Within DFT-PBEsol, a neutral Ca-site vacancy (V$_{Ca}$) in rhombohedral CaHfO$_2$F$_2$ (R3m, No. 160) (24-atom supercell, elemental reference states) is found to have a defect formation enthalpy ΔH$_f$ of 10.42 eV.
A neutral Ni-site vacancy (V$_{Ni}$) in cubic NiCu$_2$Al (F-43m, No. 216) (32-atom supercell, elemental reference states) was studied in SevenNet-l3i5 (machine-learned potential), where its defect formation enthalpy ΔH$_f$ equals 0.82 eV.
Within DFT (LDA), neutral Ge on the Si site (Ge$_{Si}$) (site 1 of 2) in orthorhombic ordered Ge$_{0.25}$Si$_{0.75}$O$_2$ (Cmmm, No. 65) (24-atom supercell, elemental reference states) (remark: doubtful: it includes the strain energy of another functional's geometry) is found to have a defect formation enthalpy ΔH$_f$ of 3.77 eV.
Within PET-OMat-S (machine-learned potential), a neutral Ir vacancy in IrPt (R-3m) (32-atom cell, Ir-rich) is found to have a defect formation enthalpy ΔH$_f$ of 1.06 eV.
A neutral Ti-site vacancy (V$_{Ti}$) in orthorhombic TiSe (Pnma, No. 62) (in the titanium-rich limit, using a cell of 32 atoms) was studied in DFT-PBE, where its defect formation enthalpy ΔH$_f$ equals 1.05 eV.
Within DFT-PBEsol, neutral Si on the C site (Si$_{C}$) in 2H-SiC (in the carbon-rich limit, using a cell of 36 atoms) is found to have a defect formation enthalpy ΔH$_f$ of 4.67 eV.
Within DFT-PBE, a neutral Ta vacancy in TaWMoN3 (P3m1) (24-atom cell, from the pure elements) is found to have a defect formation enthalpy ΔH$_f$ of 0.63 eV.
Within DFT-PBEsol, a neutral Ge-site vacancy (V$_{Ge}$) (site 1 of 3) in trigonal Si$_2$CGe (P3m1, No. 156) (36-atom supercell, elemental reference states) (remark: doubtful: it includes the strain energy of another functional's geometry) is found to have a defect formation enthalpy ΔH$_f$ of 0.01 eV.
A neutral B-site vacancy (V$_{B}$) in a sheet of BSb (in the boron-rich limit, using a cell of 32 atoms) was studied in MACE-MPA-0 (machine-learned potential), where its defect formation enthalpy ΔH$_f$ equals 0.29 eV.
A neutral Mo-site vacancy (V$_{Mo}$) (site 2 of 2) in hexagonal TiMo$_3$S$_8$ (P-6m2, No. 187) (36-atom supercell, elemental reference states) was studied in PBE+D3(BJ), where its defect formation enthalpy ΔH$_f$ equals 6.94 eV.
Neutral F in an interstitial position (F$_{i}$) in rhombohedral ordered Sc$_{0.8}$In$_{0.2}$N (R-3m, No. 166) (30-atom supercell, elemental reference states) was studied in SevenNet-l3i5 (machine-learned potential), where its defect formation enthalpy ΔH$_f$ equals -0.31 eV.
A neutral Ti vacancy (V$_{Ti}$) in cubic Ti (Fm-3m, No. 225) (27-atom supercell, elemental reference states) was studied in revPBE (remark: doubtful: it includes the strain energy of another functional's geometry), where its defect formation enthalpy ΔH$_f$ equals 1.85 eV. Experimentally, Ti (P63/mmc) has a vacancy formation energy of 1.27 eV.